1. ReSTe in I-4m2: PBEsol calculated gap between filled and empty levels 0.078 eV
2. TiSnO4 in Pmn21, neutral Sn vacancy, 24-atom cell: PBEsol net spin moment of the cell 3.937 μB, largest spin moment on one atom 0.547 μB
3. Pb8Se5S3, sheet: PET-OMAD-S (machine-learned potential) formation energy -0.25 eV per atom
4. diamond-cubic Ge: PBEsol (remark: doubtful) density of states within about 0.2 eV of the Fermi level 0.018 states/eV per atom